DFT results

We ran rev-vdW-DF2 on RuF3* on Al-terminated RuAl(100) (remark: this method missed its lab check; some starts fell apart, so it may be short-lived) and found that its surface binding energy of the adsorbate, E_b (negative if bound) is -6.58 eV and its formation energy with Ru(s), HF(g) and H2(g) as reference states is -2.14 eV. We ran ωB97M-V/SMD//B3LYP-D4 with no outer waters on the dication [Co(C3H10N2)(H2O)4]²⁺ in water (octahedral, quartet, ligand bound by 2 amine N; ligand, in any protonation state: 1,3-diaminopropane) and found that its IAO partial charge of Co is 1.39 e, its intrinsic atomic orbital charge on the 1,3-diaminopropane ligand is 0.27 e, its average IAO charge per water ligand is 0.08 e, its IAO charge on the most positive H is 0.433 e and its Co spin population is 2.78. We ran RPBE//r²SCAN+rVV10 on the reaction In(CH3)3(g) → In(CH3)2* + CH3* (dissociative adsorption) at the two atoms of one dimer (bare As and bare As) on clean β2(2×4)-reconstructed GaAs(001) (outermost-layer dimer, 2.55 nm² slab cell) (remark: r2SCAN+rVV10 missed its lab check on barriers) and found that its E_a from the adsorbed state is 1.22 eV, its transition-state energy relative to the separated reactants is 1.42 eV, its reverse reaction barrier is 1.80 eV and its ΔE‡_overall, largest rise from any state to a subsequent one is 1.42 eV. When an O atom (bonded to 2 In and 1 Zn; 3.42 Å from the defect) at interstitial H (charge -1; as H on metal; nearest metals Zn at 1.8 Å, In at 2.0 Å, Ga at 2.8 Å, Ga at 3.1 Å and In at 3.2 Å) in amorphous InGaZnO4 is calculated with LAK on r²SCAN geometries (remark: such values missed their lab check; a learned potential made the glass; usually not the lowest form at this charge), the C_Q(¹⁷O) is 2.78 MHz. When adsorbed OH on the Si-terminated (011) facet of IrSi (axes chosen so that b < a < c) is calculated with rev-vdW-DF2, the net QTAIM charge on the adsorbate is -0.80 e, the change in work function due to adsorption of one adsorbate per 1.57 nm² is 0.00 eV and the highest-frequency harmonic mode of the adsorbate is 3695 cm-1. When a sodium-on-gallium substitution (Na_Ga) in gallium nitride (charge +1, spin 3/2, about C3v symmetry, nucleus: N with 3 Ga at 1.94 to 1.96 Å and 1 Na at 2.23 Å, with the most spin, mean of 3 alike) is calculated with PBEsol on HSE06 geometries, the isotropic part of the nitrogen-14 hyperfine tensor is 4.53 MHz, the dipolar hyperfine coupling T of ¹⁴N (A∥ = A_iso + 2T) is 7.54 MHz, the ¹⁴N NQCC is 1.42 MHz and the ∫(ρ↑ − ρ↓) dV over the atom's Voronoi cell is 0.508 electrons. When AlI3 on α-cristobalite SiO2(101) with 4.9 single silanols per nm² (molecular adsorption, coverage 0.61 nm⁻²) is calculated with RPBE-D3//r²SCAN+rVV10 (remark: the same calculation in r2SCAN+rVV10 missed its lab check; counts from the monomer, though the vapour can be largely dimers), the adsorption energy, negative when adsorption is favourable is -1.37 eV. When the anatase modification of TiO2 (monodomain C2/m phase under (101) epitaxial strain of +0.5%, referred to ideal anatase axes, fixed-strain response at 0 K) is calculated with LDA (remark: the same calculation in r2SCAN+rVV10 missed its lab check), the orientationally averaged static dielectric constant is 45.9, the static k value in the film thickness direction is 47.4, the static k-value in the a direction is 51.4, the ε_b(0) is 58.4 and the c-axis static dielectric constant is 27.8.